Calculated properties

[r²SCAN with HSE06 band edges] Y5ScN6 (space group C2/m), interstitial Sc (remark: further charges may be stable): (3+/2+) level relative to the valence band maximum = 1.06 eV, (3+/2+) level's depth below the conduction band minimum = 0.01 eV, (2+/+) level relative to the valence band maximum = 1.06 eV, (2+/+) level's depth below the conduction band minimum = 0.00 eV, (+/0) level relative to the valence band maximum = 1.07 eV, donor ionization energy (+/0) = 0.00 eV
[r²SCAN with HSE06 band edges] SiO2 (space group C2221), interstitial Cu, in the growth that favours it most: E_form (E_F at midgap) = 2.16 eV
[hybrid DFT (HSE06)] CuHg2AlTe4 (copper mercury aluminum telluride) (space group Pmn21, no. 31), vacancy on the Cu sublattice (V_Cu): acceptor ionization energy (0/-) = 0.03 eV, (0/-) level's depth below the conduction band minimum = 0.98 eV
[hybrid DFT (HSE06)] monoclinic TiBa2O4, Al incorporated on the Ti sublattice (Al_Ti): photoluminescence linewidth at 300 K for recombination of a conduction-band electron with the defect in charge state 0 = 0.69 eV
[r²SCAN+rVV10] HfSnSe3 (hafnium tin selenide) (space group P21/m, no. 11): calculated min. direct gap (incl. SOC) = 0.37 eV
[r²SCAN with HSE06 band edges] zircon-type VLaO4, interstitial H (H_i), at the defect's most favorable μ limit: defect formation energy of the +1 charge state for E_F at the valence band edge = -2.15 eV, defect formation energy of the 0 charge state for E_F at the valence band edge = 1.41 eV, defect formation energy of the -1 charge state for E_F at the valence band edge = 6.50 eV
[r²SCAN+rVV10] WO9S2 (space group P21/c, no. 14): E_f = -1.59 eV/atom
[DFT (r2SCAN)] IrGa3 (space group P42/mnm), (100) surface, ending in half a plane of Ga over 2 Ga and Ir, from the bulk band edges: electron affinity (EA) = 4.23 eV
[DFT (r2SCAN)] Ba6Os2ON6 (space group R-3), (10-11) surface, ending in N over Ba and OsN: WF = 1.75 eV
[DFT (r2SCAN)] intermetallic CaRuZn(001) slab (space group Imma, no. 74), terminated by 2 Zn over Ca: WF = 3.54 eV
[DFT (r2SCAN)] Sr5Ta4O15 (strontium tantalum oxide) (space group P-3c1, no. 165): V/N = 13.3 A^3/atom
[DFT (r2SCAN)] Rh7Bi4S4 (rhodium bismuth sulfide) (space group C2/m, no. 12), (20-1) face, terminated by 2 Rh over Bi and, on the other side, terminated by Bi over Bi and RhS2: mean surface energy γ = 0.92 J/m², azimuthally averaged mean surface stress (tensile > 0) = 2.7 N/m